| Formula | Case | Theory | Remark | Result |
|---|---|---|---|---|
| SiO<sub>2</sub> glass of ordinary density modelled by the bond-switching method | reaction Si-O + NH3 → Si-NH2 + H-O of one molecule with one Si-O bond, scission of a representative 1.62 Å bond, with 4 O around the attacked silicon and 2 Si subtending 157° at the leaving oxygen | rev-vdW-DF2 on r2SCAN+rVV10 geometries | barely checked against measurements; the glass is a bond-switching model; probably about 0.2 eV too low, to judge by coupled cluster on molecules | energy of the transition state with respect to the separated reactants (free molecule and glass) 1.86 eV; barrier to reaction from the molecule's energetically most favourable state beside the bond 1.97 eV |
| bare Cu(111) | reaction [CH3O3S]* + Ru(EtCp)2 → EtCp* + [CH3O3S]Ru(EtCp) (Ru(EtCp)2 = bis(ethylcyclopentadienyl)ruthenium) at a full inhibitor layer of methanesulfonic acid (bound by MeSO3H → CH3SO3* + ½ H2; 5.4 per nm²), 1.48 nm² cell | optB88-vdW//r2SCAN+rVV10 | not checked against measurements; a higher saddle may lie on the way; a surface atom is drawn up, over an unknown barrier; an inhibitor lifts off the surface, over an unknown barrier; from a constrained structure, not a true saddle; the reference layer relaxed to a lower form; the true top may be higher | transition-state energy relative to the separated reactants 2.77 eV; transition-state energy relative to the adsorbed state 3.61 eV |
| amorphous Si<sub>3</sub>N<sub>4</sub>, surface groups: 4.3 NH<sub>2</sub>/nm² + 4.3 NH/nm² | reaction RuO4 → RuO4* (in which the surface's Si-N bond parts) at a full inhibitor layer of butylamine (bound by BuNH2 → C4H11N*; 1.7 per nm²), slab cell with a surface area of 1.16 nm² | optB88-vdW//r2SCAN+rVV10 | not checked against measurements; from a constrained structure, not a true saddle; its edge-sharing tetrahedra may be unusually reactive; one patch of a glass that a learned potential made; the slab has a lower form | transition-state energy relative to the separated reactants 2.98 eV; change in transition-state energy on inhibition, inhibited minus uninhibited, most favourable site on each surface 2.80 eV |
| bare (100) face of TiN | reaction Ru(tmm)(CO)3 → Ru(tmm)(CO)2* + CO* (Ru(tmm)(CO)3 = tricarbonyl(trimethylenemethane)ruthenium) at a full inhibitor layer of trichloro(propyl)silane (bound by Si(nPr)Cl3 → SiC3H7Cl2* + Cl*; 1.7 per nm²), less one molecule per cell,, slab cell with a surface area of 1.78 nm² | rev-vdW-DF2//r2SCAN+rVV10 | not checked against measurements; from a constrained structure, not a true saddle; its electronic state is in doubt | transition-state energy relative to the separated reactants -0.06 eV; transition-state energy relative to the adsorbed state 0.93 eV; change in transition-state energy on inhibition, inhibited minus uninhibited, most favourable site on each surface 0.24 eV |